Calculated properties

Crystal	Space group	System	Theory	Remark	Result
FrRbNaSb	P-3m1	-	hybrid DFT (HSE06)	-	volume per atom 45.8 Å3/atom
Mn2GeIn	P4/mmm, No. 123	-	hybrid DFT (HSE06)	doubtful: it includes the strain energy of another functional's geometry	ΔHf 0.42 eV atom⁻¹
VPt3Se6Te2	P3m1, No. 156	-1% uniaxial strain parallel to [11-20]	SCAN+rVV10	doubtful: the cells may differ in a second way, such as a distortion that only some of them made, so their differences needn't come from the stated change	density of states N(E) averaged over approximately EF ± 0.4 eV 0.289 states/eV per atom
HfMn2P2	I4/mmm, No. 139	-	rSCAN	-	density of states N(E) averaged over approximately EF ± 0.2 eV 0.649 states/eV per atom